DFT results

As measured, unstrained FeCo (Pm-3m) has a saturation moment per atom of 2.4 μB (nearly complete atomic order). Within SCAN, FeCo (Cmmm) (+1% axial strain in the [001] direction) is found to have a magnetic moment of 2.33 μB/atom.
Within SevenNet-l3i5 (machine-learned potential), HfZrMg₄O₈ (C2/m) is found to have a shear modulus (Hill average) of 60.80 GPa, a Young's modulus (Hill average) of 157.2 GPa, a Poisson's ratio (Hill average) of 0.293, a longitudinal speed of sound in a polycrystal of 6.553 km/s, a transverse speed of sound in a polycrystal of 3.546 km/s and an elastic Debye temperature of 512.6 K.
B2 IrAl (Pm-3m) was studied in LDA, where its Poisson's ratio (Hill average) equals 0.326, its longitudinal speed of sound in a polycrystal equals 5.359 km/s, its transverse speed of sound in a polycrystal equals 2.723 km/s and its elastic Debye temperature equals 384.4 K.
Sn2PtS5Se (P3m1) was studied in LDA, where its electron effective mass equals 0.35 m_e.
Within PET-OMAD-S (machine-learned potential), ordered Mg₀.₅Zn₀.₅Se (P3m1) (+2.4% biaxial strain in (0001), no Poisson relaxation) is found to have an energy relative to the unstrained cell of 9.958 meV/atom and a mean in-plane stress, positive in tension of 2.586 GPa.
Within r2SCAN, Co₂NI (P3m1) is found to have a magnetic moment of 1.24 μB/atom.
NbLaBa₂S₆ (C2/m) was studied in PBE0@PBE, where its calculated smallest direct gap equals 2.538 eV.
Cs4Cu6Te5 (P31m) (+2.4% biaxial strain in the (11-20) plane, other dimensions held) was studied in PBE (remark: doubtful), where its hole mass (harmonic mean over directions) equals 2.034 m_e.
Measurements on unstrained TiO2 (rutile, P42/mnm) find a band gap of 3.0 eV (bulk). Within GW (G0W0@PBEsol), rutile (titanium dioxide) (-2% axial strain in the [100] direction) (remark: doubtful: the step to a band edge, which was taken from another method's bands, may not hold here) is found to have a calculated band gap of 3.25 eV.
Within GFN1-xTB (tight binding), SnSi₅C₆ (P3m1) (biaxially strained by -1.6% in the (0001) plane) is found to have a hole mass (harmonic mean over directions) of 1.181 m_e, an energy relative to the unstrained cell of 9.486 meV/atom and a mean in-plane stress, positive in tension of -8.390 GPa.
Within RPBE, ordered Fe₃Ge₀.₅Si₀.₅ (P4/mmm) is found to have a density of states within about 0.2 eV of the Fermi level of 0.718 states/eV per atom, a spin polarisation near the Fermi level of -58.88 % and a largest spin moment on one atom of 2.190 μB.
Mn3Cu3ZnAl5 (P4mm) was studied in PET-OMat-S (machine-learned potential), where its shear modulus (Hill average) equals 65.40 GPa, its Young's modulus (Hill average) equals 167.5 GPa, its elastic constant C11 equals 225.1 GPa, its elastic constant C12 equals 64.27 GPa, its elastic constant C13 equals 107.9 GPa and its elastic constant C33 equals 144.7 GPa.